Calculated properties

Q: What does PET-MAD-S 1.6 (machine-learned potential) give for ZnGa2Po3Te [Cm]?
A: The aggregate shear-wave velocity VS is 1.623 km/s and the elastic-constant Debye temperature TD is 168.6 K.

Task: estimate the HSE06 result for ordered Cs0.5Rb0.5KPtTe2 [C2].
Answer: aggregate shear-wave velocity VS 1.263 km/s and elastic-constant Debye temperature TD 128.4 K

Q: What does EAM (force field) give for W3TaMo2Al2 [Pmm2]?
A: The aggregate shear-wave velocity VS is 2.934 km/s and the elastic-constant Debye temperature TD is 381.2 K.

Task: estimate the PET-OMAD-S+D3(BJ) (machine-learned potential) result for Ba4Pd2TeS [Imma].
Answer: aggregate shear-wave velocity VS 1.847 km/s and elastic-constant Debye temperature TD 190.2 K